Calculated properties

rhombohedral Zn3RuLa2 (space group R-3m, No. 166) by DFT-LDA → cell volume per atom 18.4 Å³/atom